Computed values

G₀W₀@r2SCAN predicts that B2C6Ca (Fmm2, #42) has a theoretical minimum direct band gap (G0W0+SOC) of 1.04 eV and a theoretical direct QP gap minus fundamental QP gap (G_0W_0, SOC included) of 0.00 eV.
G₀W₀@r2SCAN (with r2SCAN's spin-orbit coupling added) gives Li2SiTe4Zn (I-42m, #121) a theoretical minimum direct band gap (G0W0+SOC) of 2.16 eV and a theoretical direct QP gap minus fundamental QP gap (G_0W_0, SOC included) of 0.06 eV.
G₀W₀@r2SCAN (with r2SCAN's spin-orbit coupling added) gives ZnGa2GeN4 (I-42m) a theoretical minimum direct band gap (G0W0+SOC) of 3.25 eV and a theoretical direct QP gap minus fundamental QP gap (G_0W_0, SOC included) of 0.00 eV.
G₀W₀@r2SCAN (with r2SCAN's spin-orbit coupling added) predicts that GaSiTe (R-3m, #166) has a theoretical minimum direct band gap (G0W0+SOC) of 1.84 eV and a theoretical direct QP gap minus fundamental QP gap (G_0W_0, SOC included) of 0.45 eV.
G₀W₀@r2SCAN predicts that KScSi2O6 (C2/c) has a theoretical minimum direct band gap (G0W0+SOC) of 8.64 eV and a theoretical direct QP gap minus fundamental QP gap (G_0W_0, SOC included) of 0.12 eV.
G₀W₀@r2SCAN (with r2SCAN's spin-orbit coupling added) gives MgGa2SiN4 (I-42m) a theoretical minimum direct band gap (G0W0+SOC) of 4.87 eV and a theoretical direct QP gap minus fundamental QP gap (G_0W_0, SOC included) of 0.19 eV.
G₀W₀@r2SCAN (with r2SCAN's spin-orbit coupling added) gives STeZn2 (I-42d, #122) a theoretical minimum direct band gap (G0W0+SOC) of 2.75 eV and a theoretical direct QP gap minus fundamental QP gap (G_0W_0, SOC included) of 0.00 eV.
G₀W₀@r2SCAN (with r2SCAN's spin-orbit coupling added) predicts that Ga2Mg2S3Se2 (P1, #1) has a theoretical minimum direct band gap (G0W0+SOC) of 3.88 eV and a theoretical direct QP gap minus fundamental QP gap (G_0W_0, SOC included) of 0.00 eV.
G₀W₀@r2SCAN (with r2SCAN's spin-orbit coupling added) gives AgInSeTe (I2_12_12_1, #24) a theoretical minimum direct band gap (G0W0+SOC) of 0.81 eV and a theoretical direct QP gap minus fundamental QP gap (G_0W_0, SOC included) of 0.00 eV.
G₀W₀@r2SCAN (with r2SCAN's spin-orbit coupling added) gives YSc2N3 (Immm) a theoretical minimum direct band gap (G0W0+SOC) of 1.71 eV and a theoretical direct QP gap minus fundamental QP gap (G_0W_0, SOC included) of 0.58 eV.
G₀W₀@r2SCAN (with r2SCAN's spin-orbit coupling added) predicts that Ga2Te3 (Cc, #9) has a theoretical minimum direct band gap (G0W0+SOC) of 1.57 eV and a theoretical direct QP gap minus fundamental QP gap (G_0W_0, SOC included) of 0.14 eV.
G₀W₀@r2SCAN (with r2SCAN's spin-orbit coupling added) predicts that LaAgF4 (P-6) has a theoretical minimum direct band gap (G0W0+SOC) of 6.15 eV and a theoretical direct QP gap minus fundamental QP gap (G_0W_0, SOC included) of 0.05 eV.